First-principles data

Crystal	Symmetry	Method	Remark	Result
InAs with 47% GaAs, doped with 10^16.1 cm⁻³ Zn, grown at 750 °C with anion share 0.2 and 10^−1 bar of hydrogen, annealed at 400 °C	-	our DFT code (r2SCAN)	-	log10 of the holes per cm³ 16.29; log10 of the solubility per cm³ 20.07; supersaturation -1.10 eV
cubic InNi2Sc	Fm-3m	DFT (r2SCAN)	-	energy of formation -0.46 eV/atom
rhombohedral F6PbPt	R-3	hybrid DFT (HSE06)	-	computed band gap 3.99 eV
dolomite-type B2BaO6Sn	-	DFT (r2SCAN)	-	density 4.80 g/cm³; energy above competing phases -22 meV/atom; cohesive energy 6.08 eV/atom
hexagonal Ti3N4 (trititanium tetranitride)	P63/m	DFT (r2SCAN)	-	net moment 0.00 μB/atom
ZnTe, doped with 10^16.7 cm⁻³ Cu, grown at 700 °C with anion share 1	-	VASP (PBEsol with hybrid band edges)	-	log10 of the holes per cm³ 16.89; acceptor level 0.109 eV; log10 of the compensating charge per cm³ 13.35; log10 of the solubility per cm³ 19.34; supersaturation -0.839 eV
triclinic Be2CdSe5Si	P1	DFT (r2SCAN)	-	density 4.65 g/cm³; energy above competing phases 76 meV/atom; cohesive energy 3.57 eV/atom
α-tantalum oxide phosphate	-	r2SCAN+U, scaled to measurement	-	energy of Mn⁴⁺'s ²E line from r2SCAN+U 1.61 eV
Ru2CuAl3	P4/mmm	DFT (LDA)	-	energy of formation -0.58 eV/atom
(111) surface of platinum	-	VASP (RPBE)	-	lowest exchange energy with the second layer 0.00 eV; height of OH above the scaling line 0.29 eV; overpotential of oxygen reduction 0.635 V; overpotential of hydrogen evolution 0.19 V
GaN channel strained by −0.5% with In in its plane 4, covered by nine aluminum nitride planes and then NbC	-	our DFT code (PBE)	planes in order from the GaN	sheet density 12.4 10¹²/cm²; least buckling of a nitride plane 0.59 Å; depth of the electron gas 8.07 Å; subband splitting 1.03 eV
trigonal O6RbTeV	P3	r2SCAN+U	-	energy of formation -1.80 eV/atom